DFT results

LDA on r²SCAN+rVV10 geometries gives a free-standing (111) film of 6 cation layers cut from monoclinic (P21/c) ZrO2 (bare, doped with 2 Gd for Zr and 1 O vacancy per 49 Å² cell, dopants in the outermost cation layer) (remark: not checked against measurements) a solution energy (taking up bixbyite Gd2O3 and giving off monoclinic ZrO2) of -0.286 eV per Gd and a change on doping in the vacuum-level step (face near the dopants minus far face) of -0.28 eV. LDA on r²SCAN+rVV10 geometries predicts that a free-standing TiO<sub>2</sub>(110) thin film (rutile, P42/mnm, 6 cation layers) (2×1 cell, bare, 2 Gd on Ti sites and 1 O vacancy per 38 Å² cell, dopants in the outermost cation layer) (remark: not checked against measurements; includes a lasting rearrangement of the host) has a solution energy (taking up bixbyite Gd2O3 and giving off rutile TiO2) of 0.234 eV per Gd and a change on doping in the vacuum-level step (face near the dopants minus far face) of -0.47 eV. LDA on r²SCAN+rVV10 geometries predicts that a free-standing (010) film of 6 cation layers cut from polar orthorhombic (Pca21) HfO2 (polar axis c, 2×1 cell, bare, doped with 2 Gd for Hf and 1 O vacancy per 53 Å² cell, dopants in the outermost cation layer at the face with the higher vacuum level before doping) (remark: not checked against measurements) has a solution energy (taking up bixbyite Gd2O3 and giving off monoclinic HfO2) of -0.363 eV per Gd and a change on doping in the vacuum-level step (face with the higher vacuum level before doping minus face with the lower vacuum level before doping) of -1.74 eV.